Simulation summary

C4H6PtS6 (P21/c) was studied in HSE06, where its calculated minimum direct energy gap equals 1.92 eV, its calculated E$_g$^SOC equals 1.86 eV and its calculated lowest direct energy gap with spin–orbit effects equals 1.90 eV.